When GaKTe2 (space group I4/mcm, no. 140) is calculated with SCAN+rVV10, the ΔH_f is -0.76 eV per atom.